First-principles data

When Cu₄CrFeSi₂Se₈ in Amm2, orthorhombic is calculated with SOGGA11 (remark: doubtful: it includes the strain energy of another functional's geometry), the ΔE_mix vs. I4̄2m Cu₂FeSiSe₄ and I4̄2m Cu₂CrSiSe₄ is 3.254 meV atom⁻¹.